Calculated properties

Within harmonic transition-state theory on optB88-vdW//rev-vdW-DF2, dissociation of adsorbed cyclo[CH(SiI3)CHCHCHCH] into adsorbed Cp and adsorbed SiI3 on Si/Ti-terminated C54 TiSi2(131), with axes a < b < c (remark: the same calculation in rev-vdW-DF2 missed its lab check on barriers; it probably has a faster way to split) is found to have a decadic logarithm of the forward rate coefficient in s⁻¹ at 200 °C of 12.2, a decadic logarithm of the forward rate coefficient in s⁻¹ at 300 °C of 12.4, a decadic logarithm of the forward rate coefficient in s⁻¹ at 400 °C of 12.5, a 300 °C reverse rate constant per site at unit coverages, log10(k/s⁻¹) of -9.6 and a log10 γ at 300 °C, γ = reaction probability per gas-surface collision of 0.0. the reaction cyclo[CCCHCHCH]* → CCHCHCHC* on Mo(110) precovered with 10.7 O per nm² (surface cell area 1.12 nm²) was studied in harmonic transition-state theory on optB88-vdW//rev-vdW-DF2 (remark: the same calculation in rev-vdW-DF2 missed its lab check on clean surfaces' barriers; the layer has a lower arrangement that the search missed), where its decadic logarithm of the forward rate coefficient in s⁻¹ at 200 °C equals 5.9, its decadic logarithm of the forward rate coefficient in s⁻¹ at 300 °C equals 7.1 and its decadic logarithm of the forward rate coefficient in s⁻¹ at 400 °C equals 8.0. the reaction Ir(CH2CHCHCH2)(Cp)* → Ir(CH2CHCHCH)(Cp)* + H* on Ir(100) was studied in harmonic transition-state theory on RPBE//rev-vdW-DF2 (remark: the reactant is unbound in this method, so this means little), where its decadic logarithm of the forward rate coefficient in s⁻¹ at 200 °C equals 5.3, its decadic logarithm of the forward rate coefficient in s⁻¹ at 300 °C equals 6.7 and its decadic logarithm of the forward rate coefficient in s⁻¹ at 400 °C equals 7.7. Within harmonic transition-state theory on rev-vdW-DF2, the reaction Ru(chd)(CO)3* → Ru(chd)(CO)2* + CO* on Ru(0001) precovered with 7.5 CO per nm² (1.59 nm² cell, chd: 1,3-cyclohexadiene) (remark: this method missed its lab check on clean surfaces' barriers; may be too fast, as any rise to the separated fragments isn't counted) is found to have a decadic logarithm of the forward rate coefficient in s⁻¹ at 200 °C of 11.2, a decadic logarithm of the forward rate coefficient in s⁻¹ at 300 °C of 11.6, a decadic logarithm of the forward rate coefficient in s⁻¹ at 400 °C of 11.9 and a log10 of the reactive uptake coefficient at 300 °C, excluding site blocking by the layer of 0.0.